Within r2SCAN, Ta11W [Cmmm] is found to have an electrons per atom (filled shells, Ta 5d) of 4.0, a band centre from the Fermi level (filled shells, Ta 5d) of -1.78 eV, an electrons per atom (filled shells, W 5d) of 5.0 and a band centre from the Fermi level (filled shells, W 5d) of -1.96 eV.
Am2Pd3AuSi4 [P-4m2] was studied in r2SCAN, where its electrons per atom (filled shells, Au 5d) equals 9.5, its band centre from the Fermi level (filled shells, Au 5d) equals -5.60 eV, its electrons per atom (filled shells, Si 3p) equals 2.8 and its band centre from the Fermi level (filled shells, Si 3p) equals -3.48 eV.
Ta4FeZn [P4/mcc] was studied in r2SCAN, where its electrons per atom (filled shells, Ta 5d) equals 4.1, its band centre from the Fermi level (filled shells, Ta 5d) equals -1.96 eV, its electrons per atom (filled shells, Fe 3d) equals 6.7, its band centre from the Fermi level (filled shells, Fe 3d) equals -2.52 eV, its electrons per atom (filled shells, Zn 3d) equals 9.9 and its band centre from the Fermi level (filled shells, Zn 3d) equals -7.39 eV.
Within r2SCAN, trigonal LaMgZn2Ge2 [P-3m1] is found to have an electrons per atom (filled shells, La 5d) of 2.4, a band centre from the Fermi level (filled shells, La 5d) of -2.69 eV, an electrons per atom (filled shells, La 4f) of 0.2, a band centre from the Fermi level (filled shells, La 4f) of -1.64 eV, an electrons per atom (filled shells, Zn 3d) of 10 and a band centre from the Fermi level (filled shells, Zn 3d) of -8.00 eV.
monoclinic Cs2InAcBr6 [P2_1/c] was studied in r2SCAN+rVV10, where its electrons per atom (filled shells, Cs 5p) equals 6.0, its band centre from the valence band top (filled shells, Cs 5p) equals -7.70 eV, its electrons per atom (filled shells, In 5s) equals 1.9, its band centre from the valence band top (filled shells, In 5s) equals -2.24 eV, its electrons per atom (filled shells, In 5p) equals 0.9 and its electrons per atom (filled shells, Ac 6d) equals 1.7.
monoclinic Hf3Ti2In4 [C2/m] was studied in r2SCAN, where its electrons per atom (filled shells, Hf 5d) equals 3.1, its band centre from the Fermi level (filled shells, Hf 5d) equals -1.70 eV, its electrons per atom (filled shells, Ti 3d) equals 2.8, its band centre from the Fermi level (filled shells, Ti 3d) equals -1.39 eV, its electrons per atom (filled shells, In 5s) equals 1.1 and its band centre from the Fermi level (filled shells, In 5s) equals -6.21 eV.
Within r2SCAN+rVV10, monoclinic C4H6N8O8 [P2_1] is found to have an electrons per atom (filled shells, N 2p) of 2.4 and a band centre from the valence band top (filled shells, N 2p) of -5.48 eV.
triclinic CsHPO3F [P-1] was studied in r2SCAN, where its electrons per atom (filled shells, O 2p) equals 5.0, its band centre from the valence band top (filled shells, O 2p) equals -2.29 eV, its electrons per atom (filled shells, F 2p) equals 5.6 and its band centre from the valence band top (filled shells, F 2p) equals -4.83 eV.
orthorhombic Cu2Au3Ga [Cmmm] was studied in r2SCAN, where its electrons per atom (filled shells, Ga 4p) equals 2.5 and its band centre from the Fermi level (filled shells, Ga 4p) equals -4.53 eV.
Within r2SCAN, tetragonal Y8Ge5Se [I-4] is found to have an electrons per atom (filled shells, Y 4d) of 2.0, a band centre from the Fermi level (filled shells, Y 4d) of -2.47 eV, an electrons per atom (filled shells, Ge 4s) of 1.4, a band centre from the Fermi level (filled shells, Ge 4s) of -8.46 eV, an electrons per atom (filled shells, Ge 4p) of 3.2 and a band centre from the Fermi level (filled shells, Ge 4p) of -2.19 eV.
Within r2SCAN, tetragonal La2ScGe2 [P4/mbm] is found to have an electrons per atom (filled shells, Ge 4s) of 1.4, a band centre from the Fermi level (filled shells, Ge 4s) of -8.18 eV, an electrons per atom (filled shells, Ge 4p) of 3.0 and a band centre from the Fermi level (filled shells, Ge 4p) of -2.10 eV.
Within r2SCAN, tetragonal TiTaRh2 [P4/mmm] is found to have an electrons per atom (filled shells, Ti 3d) of 2.8, a band centre from the Fermi level (filled shells, Ti 3d) of -2.11 eV, an electrons per atom (filled shells, Ta 5d) of 3.8, a band centre from the Fermi level (filled shells, Ta 5d) of -2.92 eV, an electrons per atom (filled shells, Rh 4d) of 8.2 and a band centre from the Fermi level (filled shells, Rh 4d) of -3.30 eV.
Within r2SCAN+rVV10, trigonal RbCaInCl6 [P-31c] is found to have an electrons per atom (filled shells, Rb 4p) of 6.0, a band centre from the valence band top (filled shells, Rb 4p) of -7.93 eV, an electrons per atom (filled shells, In 5s) of 0.8, a band centre from the valence band top (filled shells, In 5s) of -5.50 eV, an electrons per atom (filled shells, In 5p) of 1.4 and an electrons per atom (filled shells, Cl 3p) of 5.6.
orthorhombic LaNi4Sn [Cmmm] was studied in r2SCAN, where its electrons per atom (filled shells, Sn 5s) equals 1.4, its band centre from the Fermi level (filled shells, Sn 5s) equals -8.44 eV, its electrons per atom (filled shells, Sn 5p) equals 3.0 and its band centre from the Fermi level (filled shells, Sn 5p) equals -3.70 eV.
monoclinic Cu6TeSe2 [C2/c] was studied in r2SCAN, where its electrons per atom (filled shells, Se 4p) equals 4.8 and its band centre from the valence band top (filled shells, Se 4p) equals -4.32 eV.
Within r2SCAN, hexagonal Ba2RhTaO6 [P6_3/mmc] is found to have an electrons per atom (filled shells, O 2p) of 5.0 and a band centre from the valence band top (filled shells, O 2p) of -3.82 eV.
Within r2SCAN+rVV10, LaBiCl6 [C2/m] is found to have an electrons per atom (filled shells, Cl 3p) of 5.4 and a band centre from the valence band top (filled shells, Cl 3p) of -1.48 eV.
orthorhombic SrScIn2 [Pmma] was studied in r2SCAN, where its electrons per atom (filled shells, Sc 3d) equals 1.8, its band centre from the Fermi level (filled shells, Sc 3d) equals -1.58 eV, its electrons per atom (filled shells, In 5s) equals 1.4, its band centre from the Fermi level (filled shells, In 5s) equals -5.56 eV, its electrons per atom (filled shells, In 5p) equals 2.6 and its band centre from the Fermi level (filled shells, In 5p) equals -2.06 eV.
YPtAgAu [F-43m] was studied in r2SCAN, where its electrons per atom (filled shells, Au 5d) equals 9.6 and its band centre from the Fermi level (filled shells, Au 5d) equals -4.78 eV.
Within r2SCAN, trigonal Hf2Rh3Ga [P-3m1] is found to have an electrons per atom (filled shells, Ga 4p) of 2.3 and a band centre from the Fermi level (filled shells, Ga 4p) of -3.93 eV.
Within r2SCAN, cubic Li4Al3Ge3O12Br [P-43n] is found to have an electrons per atom (filled shells, Al 3p) of 0.7, a band centre from the valence band top (filled shells, Al 3p) of -3.41 eV, an electrons per atom (filled shells, Ge 4s) of 0.5, a band centre from the valence band top (filled shells, Ge 4s) of -7.20 eV, an electrons per atom (filled shells, Ge 4p) of 1.0 and a band centre from the valence band top (filled shells, Ge 4p) of -4.18 eV.
Within r2SCAN, hexagonal SrGaGe [P-6m2] is found to have an electrons per atom (filled shells, Ga 4s) of 1.1, a band centre from the Fermi level (filled shells, Ga 4s) of -7.51 eV, an electrons per atom (filled shells, Ga 4p) of 2.6, a band centre from the Fermi level (filled shells, Ga 4p) of -3.34 eV, an electrons per atom (filled shells, Ge 4s) of 1.3 and a band centre from the Fermi level (filled shells, Ge 4s) of -9.40 eV.
Within r2SCAN, orthorhombic Ag5Zn6Ga [Immm] is found to have an electrons per atom (filled shells, Ag 4d) of 9.8, a band centre from the Fermi level (filled shells, Ag 4d) of -5.53 eV, an electrons per atom (filled shells, Zn 3d) of 10, a band centre from the Fermi level (filled shells, Zn 3d) of -7.96 eV, an electrons per atom (filled shells, Ga 4s) of 1.6 and a band centre from the Fermi level (filled shells, Ga 4s) of -6.61 eV.
Within r2SCAN+U+rVV10, triclinic Rb2InTiI6 [P-1] is found to have an electrons per atom (filled shells, Rb 4p) of 6.0, a band centre from the valence band top (filled shells, Rb 4p) of -10.92 eV, an electrons per atom (filled shells, In 5s) of 1.9, a band centre from the valence band top (filled shells, In 5s) of -2.87 eV, an electrons per atom (filled shells, In 5p) of 1.1 and an electrons per atom (filled shells, Ti 3d) of 2.5.
Within r2SCAN, tetragonal MnCu5In2 [P4/mmm] is found to have an electrons per atom (filled shells, Mn 3d) of 5.6, a band centre from the Fermi level (filled shells, Mn 3d) of -3.33 eV, an electrons per atom (filled shells, Cu 3d) of 9.8, a band centre from the Fermi level (filled shells, Cu 3d) of -3.30 eV, an electrons per atom (filled shells, In 5s) of 1.3 and a band centre from the Fermi level (filled shells, In 5s) of -6.63 eV.
Within r2SCAN, tetragonal Hf2RhAu [P4/mmm] is found to have an electrons per atom (filled shells, Hf 5d) of 3.0, a band centre from the Fermi level (filled shells, Hf 5d) of -2.89 eV, an electrons per atom (filled shells, Rh 4d) of 8.3, a band centre from the Fermi level (filled shells, Rh 4d) of -3.39 eV, an electrons per atom (filled shells, Au 5d) of 9.5 and a band centre from the Fermi level (filled shells, Au 5d) of -5.49 eV.
AuSn3 [I4/mmm] was studied in r2SCAN, where its electrons per atom (filled shells, Au 5d) equals 9.6, its band centre from the Fermi level (filled shells, Au 5d) equals -5.12 eV, its electrons per atom (filled shells, Sn 5s) equals 1.6, its band centre from the Fermi level (filled shells, Sn 5s) equals -7.02 eV, its electrons per atom (filled shells, Sn 5p) equals 2.5 and its band centre from the Fermi level (filled shells, Sn 5p) equals -3.16 eV.
Within r2SCAN, LaScAu [P4/nmm] is found to have an electrons per atom (filled shells, La 5d) of 2.4, a band centre from the Fermi level (filled shells, La 5d) of -1.24 eV, an electrons per atom (filled shells, La 4f) of 0.1, a band centre from the Fermi level (filled shells, La 4f) of -1.51 eV, an electrons per atom (filled shells, Sc 3d) of 1.8 and a band centre from the Fermi level (filled shells, Sc 3d) of -1.67 eV.
CsRb4F5 [C2/m] was studied in r2SCAN, where its electrons per atom (filled shells, Cs 5p) equals 5.9, its band centre from the valence band top (filled shells, Cs 5p) equals -5.18 eV, its electrons per atom (filled shells, Rb 4p) equals 6.0, its band centre from the valence band top (filled shells, Rb 4p) equals -7.50 eV, its electrons per atom (filled shells, F 2p) equals 5.8 and its band centre from the valence band top (filled shells, F 2p) equals -0.37 eV.
monoclinic AgCo(SO4)2 [C2/m] was studied in r2SCAN+U, where its electrons per atom (filled shells, Ag 4d) equals 9.5, its band centre from the Fermi level (filled shells, Ag 4d) equals -2.73 eV, its electrons per atom (filled shells, Co 3d) equals 7.1, its band centre from the Fermi level (filled shells, Co 3d) equals -2.69 eV, its electrons per atom (filled shells, S 3p) equals 1.2 and its band centre from the Fermi level (filled shells, S 3p) equals -7.02 eV.
Within r2SCAN, K3MnCr2Se6 [C2/m] is found to have an electrons per atom (filled shells, Se 4p) of 4.9 and a band centre from the Fermi level (filled shells, Se 4p) of -2.78 eV.
triclinic C11H4Cl2F3N5O3S4 [P-1] was studied in r2SCAN+rVV10, where its electrons per atom (filled shells, F 2p) equals 5.1 and its band centre from the valence band top (filled shells, F 2p) equals -6.79 eV.